Simulation summary

RPBE+D4 gives volume diffusion of fluorine in rhodium (remark: the same calculation in r2SCAN missed its lab check) a relative energy of substitutional F, referenced to the most stable F state there of 0.00 eV, an energy of the F_Rh–v_Rh pair above the most favourable F configuration there of 1.55 eV and an energy of interstitial F above the most favourable F configuration there of 1.80 eV.